Within r²SCAN+rVV10, PdHg (110) (P4/mmm)/SrBi$_2$O$_4$ (100) (C2/m) (remark: this method failed a lab check: work of separation) is found to have a work of separation of 0.626 J/m^2. Within r²SCAN+rVV10, Lu$_2$O$_3$ (110) (Ia$\bar{3}$)/Gd$_2$O$_3$ (110) (Ia$\bar{3}$) is found to have a work of separation of 3.13 J/m^2, a shortest interatomic distance across the interface of 2.17 Å and a dipole-induced potential shift at the interface of 0.586 eV. Pt (111) deposited on B-type pentoxide-structured Nb$_2$O$_5$ (110) was studied in r²SCAN+rVV10 (remark: this method failed a lab check: a work of adhesion's change between two substrates), where its work of separation equals 1.07 J/m^2, its work of adhesion W$_{ad}$ (at most 2γ_metal) equals 1.07 J/m^2 and its contact angle equals 119 °. Si (111) (Fd$\bar{3}$m)/Bi$_2$Te$_2$S (0001) (R$\bar{3}$m) was studied in r²SCAN+rVV10, where its work of separation equals 0.402 J/m^2, its shortest interatomic distance across the interface equals 2.65 Å and its dipole-induced potential shift at the interface equals 0.264 eV. SiGe (110) (F$\bar{4}$3m)/RbCaF$_3$ (110) (Pm$\bar{3}$m) was studied in r²SCAN+rVV10, where its work of separation equals 0.955 J/m^2, its shortest interatomic distance across the interface equals 1.70 Å and its dipole-induced potential shift at the interface equals 1.80 eV. CoGa (110) (Pm$\bar{3}$m)/Mg (10$\bar{1}$0) (P6$_3$/mmc), lattice match 4 was studied in r²SCAN+rVV10, where its work of separation equals 2.10 J/m^2, its shortest interatomic distance across the interface equals 2.47 Å and its contact potential difference Φ(CoGa) − Φ(Mg) equals 1.35 eV. WB$_2$ (0001) (P6$_3$/mmc)/Sr$_3$Sn$_2$O$_7$ (001) (Cmcm) was studied in r²SCAN+rVV10 (remark: this method failed a lab check: work of separation), where its work of separation equals 2.80 J/m^2. Ibam SiS2(010) on C2/c Ba2ZnO3(001) was studied in r²SCAN+rVV10, where its work of separation equals 0.252 J/m^2, its shortest interatomic distance across the interface equals 2.96 Å and its dipole-induced potential shift at the interface equals 0.239 eV.